{"compound": "slab of GaN(101̄0) with one NH₂ adsorbed at each top-layer Ga site and one H at each top-layer N site", "system": "etch step *Ga + *NH + HF(g) + HF(g) → *Ga-F + *NH-H + HF(g) (HF splitting its H-F bond over Ga and NH, with a second HF as the proton's relay), 0.99 nm² cell", "method": "RPBE//r2SCAN+rVV10", "remark": "not checked against measurements; other bonds change too", "overall reaction energy (isolated reactants to isolated products) [eV]": 0.20}
{"compound": "reaction SiH₃CH₃* → SiH₂CH₃* + H* on Ni-terminated δ-Ni₂Si(100) (axes b < a < c) precovered with 2.9 PF₃ per nm²", "system": "1.05 nm² cell", "method": "RPBE//rev-vdW-DF2", "remark": "not checked against measurements; it may split as it lands; the layer rearranges into a higher form than its reference, and a lower one may exist", "ΔE_rxn (species adsorbed separately) [eV]": -0.20}
{"compound": "reaction Hf(CH3O)(MeCp)2(CH3)* → Hf(cyclo[C(CH2)CHCHCHCH])(CH3O)(MeCp)(CH3)* + H* on Hf/N-terminated HfN(100)", "method": "r2SCAN+rVV10//rev-vdW-DF2", "remark": "this method puts whole depositions too far uphill; an adsorbate's ring lies on the surface, and has nearly left its metal", "ΔE_rxn (species adsorbed separately) [eV]": -1.55}
{"compound": "the reaction Al(N(CH3)2)2Cl* → Al(N(CH3)2)2* + Cl* on Al-terminated Ni2Al3(10-11)", "method": "rev-vdW-DF2", "remark": "this method puts whole depositions too far uphill", "ΔE_rxn (species adsorbed separately) [eV]": 0.34}
{"compound": "reaction Al(CH3CH(CH2)CH3)2(acac)* → Al(CH3CH(CH2)CH3)2* + acac* on Al/Cu-terminated η2-CuAl(001) (axes b < c < a)", "system": "acac: acetylacetonate", "method": "r2SCAN+rVV10//rev-vdW-DF2", "remark": "this method puts whole depositions too far uphill", "ΔE_rxn (species adsorbed separately) [eV]": 0.88}
{"compound": "hydroxylated monoclinic-phase ZrO₂(1̄11) at 2.3 terminal OH, 2.3 bridging OH and 2.3 H₂O per nm²", "system": "reaction O-H* + AlCl3 → O-AlCl2* + HCl (first ligand exchange), 1.33 nm² cell", "method": "rev-vdW-DF2//r2SCAN+rVV10", "remark": "not checked against measurements; other bonds change too", "overall reaction energy ΔE (isolated reactants → isolated products) [eV]": -1.79, "energy of the adsorbed products relative to the separated reactants, prior to desorption [eV]": -2.43, "volatile by-product desorption energy [eV]": 0.64}
{"compound": "reaction (EtCp)* → cyclo[C(CHCH3)CHCHCHCH]* + H* on Co/Si-terminated CoSi2(110)", "method": "r2SCAN+rVV10//rev-vdW-DF2", "remark": "not checked against measurements", "ΔE_rxn (species adsorbed separately) [eV]": -0.39}
{"compound": "silicon-rich hydrogenated amorphous silicon nitride (SiN:H) with 13% H (modelled as Si52N56H16)", "system": "reaction Si-H + H2 → Si-H + H2 of one molecule with one Si-H bond, lowest found in a search over such bonds", "method": "r2SCAN on r2SCAN+rVV10 geometries", "remark": "the same calculation in r2SCAN+rVV10 missed its lab check on reaction energies; the glass is a bond-switching model; an exchange, so it measures only a rearrangement of the glass", "energy change on reaction (starting from the free gas and the empty glass, by-product lost to the gas phase, negative if energetically favoured) [eV]": 0.00}
{"compound": "the reaction C2H2* → 2 CH* on Ir(100)", "method": "r2SCAN+rVV10//rev-vdW-DF2", "remark": "not checked against measurements", "ΔE_rxn (species adsorbed separately) [eV]": -0.61}
{"compound": "amorphous SiO2 with 4.1 OH per nm²", "system": "reaction O-H* + O-Al(NMe2)2* → (O)2Al(NMe2)* + HNMe2 (later ligand exchange; following O-H* + Al(NMe2)3 → O-Al(NMe2)2* + HNMe2; the grafted Al is bonded to one O and one OH of the surface), 1.45 nm² cell", "method": "rev-vdW-DF2//r2SCAN+rVV10", "remark": "not checked against measurements; one patch of a glass that a learned potential made", "reaction energy to the separated products, at the best site found [eV]": 0.63}
{"compound": "a-SiBCN (8 at.% H, Si₂₈B₂₄N₅₄C₈H₁₀ supercell)", "system": "reaction B-N + CH3OH → B-OCH3 + H-N of one molecule with one B-N bond, at one 1.43 Å bond picked as typical, with the attacked B bonded to 2 N and 1 C, and the leaving N to 2 B and 1 Si at angles of 107° and 120° to the bond", "method": "r2SCAN on r2SCAN+rVV10 geometries", "remark": "the same calculation in r2SCAN+rVV10 missed its lab check on reaction energies; the glass is a bond-switching model; other bonds change too; this glass's gap and easiest reactions may be those of defects; the attacked bond doesn't fully break", "energy of the product minus that of the free molecule plus the empty glass [eV]": 0.17}
{"compound": "surface reaction Ta(CH₃O)₃(NH₂)(ads) + H(ads) → Ta(CH₃O)₂(NH₂)(ads) + CH₃OH(ads) on N-terminated ε-TaN(101̄1)", "method": "rev-vdW-DF2", "remark": "this method puts whole depositions too far uphill", "ΔE_rxn (species adsorbed separately) [eV]": 1.53}
{"compound": "Si₄₀C₄₄H₆₀ model of a-SiC:H at 42 at% H", "system": "reaction Si-Si + H2S → Si-SH + H-Si of one molecule with one Si-Si bond, at one 2.39 Å bond picked for a low product, with the attacked Si bonded to 2 C and 2 Si, and the leaving Si to 1 H, 2 C and 1 Si at angles of 98°, 116° and 116° to the bond", "method": "r2SCAN on r2SCAN+rVV10 geometries", "remark": "the same calculation in r2SCAN+rVV10 missed its lab check on reaction energies; the glass is a bond-switching model", "energy of the product minus that of the free molecule plus the empty glass [eV]": 0.30}
{"compound": "CHCHCCHCHCHCC* dissociation into CHCCHCHCHCC* and CH* on Rh(100)", "method": "r2SCAN+rVV10//rev-vdW-DF2", "remark": "not checked against measurements", "ΔE_rxn (species adsorbed separately) [eV]": -0.61}
{"compound": "La₂Hf₂O₇ (amorphous)", "system": "reaction La-O + HCl → La-Cl + H-O of one molecule with one La-O bond, at one 2.41 Å bond picked for a low transition state and for a low product, with the attacked La bonded to 6 O, and the leaving O to 1 Hf and 2 La at angles of 86° and 117° to the bond", "method": "PBE0-D3(BJ) on r2SCAN+rVV10 geometries", "remark": "the same calculation in r2SCAN+rVV10 missed its lab check on reaction energies; a learned potential made the glass; other bonds change too; the search is unsure in glasses with a metal; the molecule falls apart with no barrier; the attacked bond doesn't fully break; the energy may include a settling of the glass", "energy of the product minus that of the free molecule plus the empty glass [eV]": -2.44}
{"compound": "clean Ge(001)-(2×1) apart from the reaction site", "system": "reaction CH3* + H* → CH4(g) (recombinative desorption) at neighbouring atoms of two dimers in one row (Ge-CH3 and Sn-H), 2.56 nm² cell", "method": "r2SCAN+rVV10", "remark": "not checked against measurements", "overall reaction energy, products separated [eV]": 0.32, "ΔE(ads. products), pre-desorption reaction energy [eV]": 0.34, "energy of desorption of the gaseous product [eV]": -0.02}
{"compound": "diamond(100)-(2×1):H, one H on each dimer atom", "system": "etch step (*C)2(*CH)CH + Cl2(g) → (*C)2CHCl + *CHCl (Cl2 breaking the C-C dimer bond), 1.01 nm² cell", "method": "ωB97M-V//r2SCAN+rVV10", "remark": "not checked against measurements", "ΔE_rxn (separated reactants → product) [eV]": 1.80, "reaction energy relative to the separated reactants, at the most favorable site found [eV]": 1.11}
{"compound": "elementary step Al(C₂H₅)₂Cl* + * → Al(C₂H₅)₂* + Cl* on NiAl(100) with Al termination", "method": "rev-vdW-DF2", "remark": "this method puts whole depositions too far uphill", "ΔE_rxn (species adsorbed separately) [eV]": -0.26}
{"compound": "Co(CO)₃(NO)* dissociation into Co(CO)₂(NO)* and CO* on Co(0001)", "method": "r2SCAN+rVV10//rev-vdW-DF2", "remark": "this method puts whole depositions too far uphill; a ligand is bound by another atom than usual", "ΔE_rxn (species adsorbed separately) [eV]": -0.28}
{"compound": "H-covered Si(111) with one adatom bound to each topmost Si", "system": "etch step (*Si)GeH2Cl + H(g) → *Si• + GeH3Cl(g) (H• breaking the last Ge-Si back bond, from the Ge side), 1.15 nm² cell", "method": "r2SCAN+rVV10", "remark": "not checked against measurements", "overall reaction energy (isolated reactants to isolated products) [eV]": -0.76, "ΔE (separated reactants → adsorbed products) [eV]": -1.00, "desorption energy E_des of the volatile product [eV]": 0.24}
{"compound": "the reaction Zr(CH3CH(CH2)CH3)CpCl2* → ZrCpCl2* + CH3CH(CH2)CH3* on Al-terminated D023-ZrAl3(110)", "method": "RPBE//rev-vdW-DF2", "remark": "this method puts whole depositions too far uphill", "ΔE_rxn (species adsorbed separately) [eV]": -1.25}
{"compound": "Si(CH₃)₂(OC(CH₃)(CHC(CH₃)(O)))* → acac* + Si(CH₃)₂* on Cu(111)", "system": "acac: acetylacetonate", "method": "optB88-vdW//rev-vdW-DF2", "remark": "not checked against measurements", "ΔE_rxn (species adsorbed separately) [eV]": 0.80}
{"compound": "dimer-reconstructed Ge(100)-(2×1) surface with each dimer atom capped by one F", "system": "etch step (*Ge)2GeF2 + F(g) → (*Ge)GeF3 + *Ge• (F• breaking the Ge-Ge back bond; once the site has reacted with 1 F2), 1.28 nm² cell", "method": "r2SCAN+rVV10", "remark": "not checked against measurements; its electronic state is in doubt", "ΔE_rxn (separated reactants → product) [eV]": -3.13}
{"compound": "step Ti(N(CH₃)₂)2(NH₃)Cl₂* → Ti(N(CH₃)₂)2(NH₂)Cl₂* + H* on the (100) facet of TiN with mixed N–Ti termination", "method": "optB88-vdW//rev-vdW-DF2", "remark": "this method puts whole depositions too far uphill", "ΔE_rxn (species adsorbed separately) [eV]": 0.36}